DFT results

vdW-DF gives Ti2TaNi2PdGe3 (Amm2, orthorhombic) ((001) biaxial strain, ε = +0.75%) a total energy per atom referenced to zero strain of 1.540 meV/atom and an avg. in-plane stress (+ = tension) of 1.987 GPa.
PBE+D3(BJ) predicts that Li2InSb (P4/mmm, tetragonal) ((001) biaxial strain, ε = +2.4%) (remark: doubtful: the k-mesh, or the interpolation on it, may be too coarse) has a total energy per atom referenced to zero strain of 6.124 meV/atom and an avg. in-plane stress (+ = tension) of 1.381 GPa.